Computed values

According to HSE06, the near-interfacial Pt_Si defect with H incorporated in Si₃N₄-on-Si(001) (3.9 Å from interface 1 on the Si side) (remark: one site in one model; not checked against measurements) has a binding energy (positive if bound) relative to interstitial H 8.5 Å into the Si (Fermi level at the VBM of Si) of 0.75 eV, a binding energy (positive if bound) relative to interstitial H 8.5 Å into the Si (Fermi level at mid-gap of Si) of 1.12 eV and a binding energy (positive if bound) relative to interstitial H 8.5 Å into the Si (Fermi level at the CBM of Si) of 1.49 eV.